Q: What does DFT (r2SCAN) give for cubic perovskite potassium manganese fluoride in Pm$\bar{3}$m, cubic (without spin polarization)?
A: The energy difference ΔE with respect to the ferromagnetically initialised state is 3356 meV per Mn atom.

Task: estimate the DFT (r2SCAN) result for MnSnSe$_{3}$ in R3, rhombohedral (AFM, alternating (0001) planes) (remark: doubtful: it includes the strain energy of another functional's geometry).
Answer: energy difference ΔE with respect to the ferromagnetically initialised state 52.09 meV per Mn atom

Task: estimate the DFT (LDA) result for dimanganese arsenide in P4/nmm, tetragonal (without spin polarization) (remark: doubtful: it includes the strain energy of another functional's geometry).
Answer: energy difference ΔE with respect to the ferromagnetically initialised state 117.7 meV per Mn atom

Q: What does DFT (r2SCAN) give for W$_{2}$Mn$_{3}$Si in P6$_{3}$/mmc, hexagonal (AFM, alternating (0001) planes) (remark: doubtful: it includes the strain energy of another functional's geometry)?
A: The energy difference ΔE with respect to the ferromagnetically initialised state is -17.99 meV per Mn atom.

Q: What does DFT (PBE) give for MgMn$_{6}$Sn$_{6}$ in P6/mmm, hexagonal (AFM, alternating (0001) planes) (remark: doubtful: it includes the strain energy of another functional's geometry)?
A: The energy difference ΔE with respect to the ferromagnetically initialised state is 28.97 meV per Mn atom.

Q: What does DFT (PBE) give for Mn$_{2}$HgTe$_{3}$ in I$\bar{4}$m2, tetragonal (AFM, alternating (100) planes) (remark: doubtful: it includes the strain energy of another functional's geometry)?
A: The energy difference ΔE with respect to the ferromagnetically initialised state is -81.60 meV per Mn atom.

Q: What does DFT (r2SCAN) give for MnSbSe$_{2}$I in C2/m, monoclinic (without spin polarization) (remark: doubtful: it includes the strain energy of another functional's geometry)?
A: The energy difference ΔE with respect to the ferromagnetically initialised state is 2736 meV per Mn atom.